Calculated properties

At the r²SCAN level, Sc3AlC3 (Pmma) shows an elastic stiffness C11 of 162 GPa, an elastic stiffness C12 of 44.9 GPa, an elastic stiffness C13 of 63.4 GPa, an elastic stiffness C22 of 204 GPa, an elastic stiffness C23 of 57.7 GPa and an elastic stiffness C33 of 235 GPa.
At the r²SCAN level, CsMoF₇ (Pa-3) shows an elastic stiffness C11 of 21.3 GPa, an elastic stiffness C12 of 13.3 GPa and an elastic stiffness C44 of 9.6 GPa.
At the r²SCAN level, Lu₂Cu(SO₄)₂(TeO₃)₂ (P-1) shows an elastic stiffness C24 of -2.3 GPa, an elastic stiffness C25 of 4.0 GPa, an elastic stiffness C26 of 17.7 GPa, an elastic stiffness C34 of -0.6 GPa, an elastic stiffness C35 of -6.3 GPa and an elastic stiffness C36 of -1.4 GPa.
At the r²SCAN level, MgRh₃B₂ (P6/mmm) shows an elastic stiffness C11 of 338 GPa, an elastic stiffness C12 of 164 GPa, an elastic stiffness C13 of 121 GPa, an elastic stiffness C33 of 480 GPa and an elastic stiffness C44 of 99.9 GPa.
According to r²SCAN, Ca₂ZnIn₃ (Cm) has an elastic stiffness C11 of 77.1 GPa, an elastic stiffness C12 of 27.4 GPa, an elastic stiffness C13 of 27.8 GPa, an elastic stiffness C22 of 94.0 GPa, an elastic stiffness C23 of 34.0 GPa and an elastic stiffness C33 of 74.5 GPa.
At the r²SCAN level, Gd(SO4)Cl (P21/c) shows an elastic stiffness C46 of -4.6 GPa.
According to r²SCAN, LiCaGe (Pnma) has an elastic stiffness C11 of 71.3 GPa, an elastic stiffness C12 of 23.7 GPa, an elastic stiffness C13 of 21.5 GPa, an elastic stiffness C22 of 81.8 GPa, an elastic stiffness C23 of 28.9 GPa and an elastic stiffness C33 of 63.1 GPa.
At the r2SCAN+U level, FeAlO(PO₄) (P2₁/c) shows an elastic stiffness C46 of 9.4 GPa.
According to r²SCAN, Ta4Ru (I4/m) has an elastic stiffness C11 of 323 GPa, an elastic stiffness C12 of 170 GPa, an elastic stiffness C13 of 186 GPa, an elastic stiffness C33 of 347 GPa, an elastic stiffness C44 of 87.0 GPa and an elastic stiffness C66 of 89.3 GPa.
At the r²SCAN level, Li₃BS₃ (lithium orthothioborate) (Pnma) shows an elastic stiffness C11 of 46.1 GPa, an elastic stiffness C12 of 17.2 GPa, an elastic stiffness C13 of 19.2 GPa, an elastic stiffness C22 of 54.5 GPa, an elastic stiffness C23 of 15.7 GPa and an elastic stiffness C33 of 47.8 GPa.
According to r2SCAN+U, NiF₂ (nickel fluoride) (Pbcn) has an elastic stiffness C11 of 138 GPa, an elastic stiffness C12 of 100 GPa, an elastic stiffness C13 of 93.9 GPa, an elastic stiffness C22 of 176 GPa, an elastic stiffness C23 of 90.5 GPa and an elastic stiffness C33 of 194 GPa.
At the r2SCAN+rVV10 level, C₂H₃F₂NO (P2₁/c) shows an elastic stiffness C46 of -2.9 GPa.